Computed values

elementary step *Mo(CH₃C(O)CC(CH₃)O)(acac) → *Mo(acac) + *CH₃C(O)CC(CH₃)O over Mo(110), acac: acetylacetonate by harmonic transition-state theory on RPBE//rev-vdW-DF2 (remark: the barrier may be too low, as DFT didn't follow the whole path; the barrier may be far too high, as the path may not begin at the reactant's lowest pose; DFT didn't follow the whole path) -> log10 of the forward rate constant in s⁻¹ at 200 °C -3.4, log10 of the forward rate constant in s⁻¹ at 300 °C -0.5, log10 of the forward rate constant in s⁻¹ at 400 °C 1.6, log10 of the reverse rate coefficient in s⁻¹ per surface site at 300 °C, for unit coverages of the reacting species -3.1
bond scission of adsorbed CHCHCCHCHO that gives CCHCCHCHO* and H* on ruthenium (0001) by harmonic transition-state theory on r²SCAN+rVV10//rev-vdW-DF2 (remark: the same calculation in rev-vdW-DF2 missed its lab check on barriers) -> log10 of the forward rate constant in s⁻¹ at 200 °C 10.2, log10 of the forward rate constant in s⁻¹ at 300 °C 10.8, log10 of the forward rate constant in s⁻¹ at 400 °C 11.2, log10 of the reverse rate coefficient in s⁻¹ per surface site at 300 °C, for unit coverages of the reacting species 7.6